[r2SCAN+rVV10] Nb6RhPd (Pm-3): flat-surface solar absorptance = 31 %, Q_LSP (−ε′/ε″) at 633 nm = 0.20, 633 nm reflectivity = 66 %, T_vis (daylight, 10 nm thick film) = 11 %, difference in reflectivity between polarization directions at a wavelength of 633 nm = 0 points, mean imaginary relative permittivity ε″ due to interband transitions in the 800–2500 nm range = 73.6
[r2SCAN+rVV10] SnY₂C (P6₃/mmc, no. 194): flat-surface solar absorptance = 49 %, Q_LSP (−ε′/ε″) at 633 nm = 0.17, 633 nm reflectivity = 54 %, T_vis (daylight, 10 nm thick film) = 39 %, difference in reflectivity between polarization directions at a wavelength of 633 nm = 28 points
[r2SCAN] Al₄Pt₄Si₃ (P4̄3m, no. 215): flat-surface solar absorptance = 31 %, Q_LSP (−ε′/ε″) at 532 nm = 1.10, 532 nm reflectivity = 70 %, T_vis (daylight, 10 nm thick film) = 30 %, difference in reflectivity between polarization directions at a wavelength of 532 nm = 0 points
[r2SCAN] TaRuPt4Si (P4/mmm), wavelength: 633, thickness: 10: flat-surface solar absorptance = 42 %, T_vis (daylight, 10 nm thick film) = 13 %, width of the photon-energy interval showing hyperbolic behaviour = 0.00 eV, difference in reflectivity between polarization directions at a wavelength of 633 nm = 17 points
[r2SCAN] In₂Mg₂Ba (I4/mmm, no. 139): flat-surface solar absorptance = 43 %, Q_LSP (−ε′/ε″) at 300 nm = 0.85, 300 nm reflectivity = 59 %, T_vis (daylight, 10 nm thick film) = 30 %, difference in reflectivity between polarization directions at a wavelength of 300 nm = 9 points, plasma frequency anisotropy ωp,mid/ωp,max along the principal axes = 0.81
[r2SCAN+rVV10] Sn₄As₃ (R3̄m, no. 166): flat-surface solar absorptance = 28 %, Q_LSP (−ε′/ε″) at 1550 nm = 0.00, 1550 nm reflectivity = 56 %, T_vis (daylight, 10 nm thick film) = 8 %, difference in reflectivity between polarization directions at a wavelength of 1550 nm = 2 points, plasma frequency anisotropy ωp,mid/ωp,max along the principal axes = 1
[r2SCAN] Pd₃Se₈ (R3̄, no. 148): flat-surface solar absorptance = 52 %, T_vis (daylight, 200 nm thick film) = 0.0 %, 633 nm reflectivity = 42 %, Q_LSP (−ε′/ε″) at 633 nm = 0.00, difference in reflectivity between polarization directions at a wavelength of 633 nm = 17 points
[r2SCAN] Sn₂NiSr (Cmcm, no. 63): flat-surface solar absorptance = 47 %, Q_LSP (−ε′/ε″) at 633 nm = 0.00, 633 nm reflectivity = 44 %, T_vis (daylight, 10 nm thick film) = 37 %, difference in reflectivity between polarization directions at a wavelength of 633 nm = 2 points, mean imaginary relative permittivity ε″ due to interband transitions in the 800–2500 nm range = 21.7